Computed values

Cd replacing Ga (Cd_Ga) (site 1 of 3) in Sn₃Ga₃Au₄ in P3m1, #156 (doped with 8.33% cadmium) was studied in hybrid DFT (HSE06), where its DOS near EF (about ±0.4 eV) equals 0.308 states/eV per atom. A neutral Nb vacancy (14-fold site) in Nb6CP2 in C2/m (27-atom cell, from the pure elements) was studied in hybrid DFT (HSE06) (remark: doubtful: it includes the strain energy of another functional's geometry), where its formation energy equals 3.81 eV. Within r2SCAN+D3(BJ), Nb substituting for Sn (site 2 of 3) in HfSn3S8 in Pm (1 in 6) is found to have an a of 6.314 Å, a b lattice parameter of 3.657 Å, a unit-cell parameter c of 11.84 Å, a doped-site bond distance d_avg, averaged over the 6 nearest neighbours of 2.495 Å and a change in cell volume per atom of -1.017 %. MgLa3Y2 in P4/mmm was studied in DFT (LDA), where its DOS near EF (about ±0.2 eV) equals 1.404 states/eV per atom. Within DFT (PBEsol), a ZnNiY₂O₆(112̄0) slab in R3̄, #148 (10.9 Å thick) is found to have an E_vac − E_VBM of 6.23 eV. Within hybrid DFT (HSE06), a Ti₂Zr₃Mg(110) slab in P4/mmm, #123 (8.5 Å thick) is found to have a work function Φ of 3.66 eV. Within HISS, the (100) surface of Cd2Zn3S4Se in Imm2 (5.9 Å film) is found to have a computed minimum direct band gap of 3.205 eV. A neutral Ir vacancy defect (Vac_Ir) in IrCuCl₆ in C2/m, #12 (calculated in a cell of 32 atoms) was studied in HSE06+D3(BJ), where its DOS near EF (about ±0.4 eV) equals 0.095 states/eV per atom, its spin polarization near the Fermi level equals -65.18 %, its total magnetic moment per cell equals 7 μ_B and its largest local magnetic moment (spin contribution) equals 0.709 μ_B. The (110) surface of LaY4Ag in P4/mmm (10.1 Å film) was studied in MACE-MPA-0 (machine-learned potential), where its surface formation energy equals 0.78 J/m2. an Ir₅VNb₄(101) slab in P4/mmm, #123 (11.2 Å thick) was studied in HISS, where its DOS near EF (about ±0.2 eV) equals 0.516 states/eV per atom. Within BEEF-vdW, a two-dimensional (2D) nanosheet of AsP in R3̄m, #166 (2-layer stack) is found to have an E_vac − E_VBM of 6.19 eV. Within DFT (PBEsol), a neutral N vacancy defect (Vac_N) (next to 1 Cr, 4 Nb and 1 Ti) in NbTi₂Cr₂N₅ in I4mm, #107 (calculated in a cell of 50 atoms) (remark: not the ground state) is found to have a DOS near EF (about ±0.4 eV) of 0.527 states/eV per atom, a spin polarization near the Fermi level of 17.82 % and a largest local magnetic moment (spin contribution) of 2.132 μ_B. Within hybrid DFT (HSE06), TiSc₄O₄Se₄ in C2/m, #12 is found to have a computed band gap Eg of 0.63 eV. Within DFT (r2SCAN), Br replacing I (Br_I) (site 1 of 4) in FeRb₂I₄ in P2₁, #4 (site fraction 1/16) is found to have an a of 7.831 Å, a b lattice parameter of 8.233 Å, a unit-cell parameter c of 10.22 Å, a mean shortest interatomic distance from the doping site of 2.441 Å and a change in cell volume per atom of -1.229 %. Within r2SCAN+SOC, a neutral Au vacancy defect (Vac_Au) (site 2 of 3) in AlAu₅Pd₆ in Immm, #71 (calculated in a cell of 24 atoms) is found to have a DOS near EF (about ±0.4 eV) of 0.431 states/eV per atom. ZnSiP₂ in C2, #5 was studied in DFT (r2SCAN), where its electron effective mass equals 0.38 mₑ. As measured, ZnSiP2 (I-42d) has an electron mass of 0.4 m_e (single crystal).